Calculated properties

## In4AlP2Sb3 (space group P1), neutral phosphorus vacancy defect (Vac_P) (next to 4 In), 30-atom host supercell, chemical potentials taken from the elemental phases
MACE-MPA-0 (machine-learned potential) results
formation energy: 1.46 eV

## La2Pd3TiGe4 (space group C222), Pt substituting for Pd (5-fold site), 1 in 9
r2SCAN+SOC results
remark: doubtful: it includes the strain energy of another functional's geometry
substitutional energy: -0.43 eV

## SrAuZnSi2 (space group I-4m2)
N12 results
calculated bandgap energy: 0.00 eV

## BaSrLa2CoTe2O12 (space group R3)
r²SCAN results
K_0: 112 GPa

## NaSi5Ge (space group Cmc2_1)
GGA-PBEsol results
theoretical density: 2.900 g/cm^3
average nearest-neighbor distance ⟨d_NN⟩: 2.488 Å
lattice constant a: 4.164 Å
b-axis lattice constant: 10.56 Å
lattice parameter c: 12.30 Å
Si–neighbour distance averaged over the 4 closest atoms: 2.385 Å

## Cs2MgCrH6 (space group P-3m1), neutral cesium vacancy defect (Vac_Cs), 30-atom host supercell, chemical potentials taken from the elemental phases
PET-OMat-S (machine-learned potential) results
formation energy: 0.30 eV

## Cd3ZnSn2O8 (space group Pm), neutral tin vacancy defect (Vac_Sn) (site 1 of 2), 28-atom host supercell
r²SCAN results
net μ_spin per cell: 4 μB
largest on-site spin moment: 0.787 μB

## Sc2PtPdGa4 (010) surface (space group Amm2), d_slab = 4.2 Å
GGA-PBEsol results
calculated bandgap energy: 0.00 eV

## La4BiTe7 (space group P-4m2), neutral lanthanum vacancy defect (Vac_La) (next to 9 Te), 24-atom host supercell
HSE results
D(E) averaged from about 0.4 eV below to about 0.4 eV above E_F: 0.323 states/eV per atom

## In3PAs2 (space group Imm2)
LAK results
average electron effective mass: 0.06 m_0

## LaTaSi3 (11-20) surface (space group P6_3/mmc), d_slab = 9.3 Å
PET-OMAD-S (machine-learned potential) results
surface energy: 1.63 J/m²

## Rb3CrH6 (space group Fm-3m), neutral Rb vacancy (12-fold site), 40-atom cell, from the pure elements
GGA-PBEsol results
formation energy: 2.49 eV

## AuCoF6, nickel at the cobalt position (Ni_Co) in a sheet, 1/4 substitution
GGA-PBEsol results
E_vac − E_CBM: 7.50 eV

## SrMg2PtGa (space group I4mm)
GGA-PBEsol results
remark: without LO-TO splitting
highest-frequency Γ mode without LO–TO splitting: 274 cm^-1

## Ga3Al4As7 (space group R3), neutral As-on-Al antisite (site 2 of 2), 28-atom cell, from the pure elements
GGA-PBEsol results
formation energy: 2.25 eV

## Ca3Zn3Cd (space group Imm2)
BEEF-vdW results
heat of formation: -0.27 eV atom⁻¹

## Sr3Ga3Ge2TaO14 (space group P321), lead at the gallium position (Pb_Ga), 1/6 substitution
GGA-PBEsol results
net μ_spin per cell: 0.998 μB
largest on-site spin moment: 0.164 μB

## Au5In2 (space group C2/c)
r²SCAN results
D(E) averaged from about 0.4 eV below to about 0.4 eV above E_F: 0.267 states/eV per atom

## ScIr2NiB (space group P4/mmm), neutral B-on-Ni antisite, 30-atom cell, from the pure elements
r²SCAN results
formation energy: 0.26 eV

## Be2Cu4Sn2PS7 (space group Imm2), short dopant–dopant distance
r²SCAN results
remark: doubtful
pair binding energy (negative = bound): 0.137 eV

## Ti5P3 (space group P6_3/mcm), neutral native phosphorus interstitial (P_i), 32-atom host supercell
HSE results
D(E) averaged from about 0.4 eV below to about 0.4 eV above E_F: 0.506 states/eV per atom

## ZnC4H2O4 (space group C2/c), P substituting for C (next to 1 H), 12.5% P
BLYP+U results
net μ_spin per cell: 1 μB
largest on-site spin moment: 0.298 μB

## V7Co (100) surface (space group I4/mmm), d_slab = 8.2 Å
r²SCAN results
surface energy: 2.80 J/m²

## FePdAl2 (110) surface (space group P4/mmm), d_slab = 6.2 Å
r²SCAN results
D(E) averaged from about 0.2 eV below to about 0.2 eV above E_F: 0.484 states/eV per atom
spin polarisation in the vicinity of the Fermi level: -35.03 %
largest on-site spin moment: 2.266 μB